Simulation summary

At the PET-OMat-S (machine-learned potential) level, tetragonal strontium palladium telluride (SrPdTe) in I4₁md, tetragonal shows a frequency of the lowest Γ-point optical mode (negative values denote imaginary frequencies) of 41.39 cm-1.
According to SevenNet-l3i5 (machine-learned potential), cubic titanium gallium carbide (Ti₃GaC) in Pm-3m, cubic has a bulk modulus of 174 GPa.
According to DFT-PBEsol, HfZr2CoNi2Al3 in Amm2 (+2% biaxial strain in the (001) plane, other dimensions held) has a D(E) averaged from about 0.2 eV below to about 0.2 eV above EF of 0.724 states/eV per atom, a ΔE vs. the undeformed cell of 12.51 meV/atom and a mean in-plane stress (negative in compression) of 6.214 GPa.
According to DFT-HSE06, rhombohedral zinc rhodium hydride (ZnRhH₆) in R-3, rhombohedral has a calculated electronic band gap of 0.00 eV.
According to DFT-r2SCAN, ZrNi5 in C2/m has an average nearest-neighbor distance at the 12-coordinate Zr site of 2.616 Å.
At the DFT-r2SCAN level, monoclinic cadmium ruthenium oxide (Cd₂Ru₃O₈) in C2/m, monoclinic (remark: doubtful) shows a formation enthalpy of -1.14 eV atom⁻¹.
According to DFT-PBEsol, orthorhombic Be₈HfTi₃ intermetallic in Fmmm, orthorhombic has a volume of 11.6 Å³/atom.
According to rMS-RPBEl, hexagonal Si₂Ge in P6₃/mmc, hexagonal has a D(E) averaged from about 0.2 eV below to about 0.2 eV above EF of 0.456 states/eV per atom.
According to DFT-r2SCAN, Cs3CrO8 in I-42m has a volume of 18.2 Å³/atom.
At the DFT-r2SCAN level, MoCr4Al in F-43m (-0.75% uniaxial strain along [110]) shows a D(E) averaged from about 0.2 eV below to about 0.2 eV above EF of 0.546 states/eV per atom, a ΔE vs. the undeformed cell of 0.644 meV/atom and a longitudinal stress in uniaxial tension (+) or compression (−) of -2.200 GPa.
According to SevenNet-0 (machine-learned potential), monoclinic yttrium indium aluminum oxide (YInAl₂O₆) in Cm, monoclinic has a volume of 11.7 Å³/atom.
According to DFT-r2SCAN, orthorhombic Nb₅Cr intermetallic in Cmmm, orthorhombic (-2% biaxial strain in the (001) plane) has a volume of 16.6 Å³/atom.
At the DFT-PBEsol level, monoclinic Pb₃SnTe₃S in Cm, monoclinic (remark: doubtful) shows a mh* (harmonic average over directions) of 0.116 m_0.
At the DFT-HSE06 level, Rb2MgMnF6 in P4/mmm (+1% biaxial strain in the (001) plane) (remark: not the ground state) shows a calculated electronic band gap of 5.09 eV.
At the DFT-PBEsol level, monoclinic Ag₄Cd₂SiGeS₈ in Pm, monoclinic (+2% biaxial strain in the (001) plane) shows a volume of 22.2 Å³/atom.
According to DFT-r2SCAN, orthorhombic tantalum mercury nitride (Ta₃HgN) in Cmcm, orthorhombic (on the lattice of Ta3ZnN) has a mean nearest-neighbor separation of 2.224 Å and an average nearest-neighbor distance at the 8-coordinate Hg site of 2.753 Å.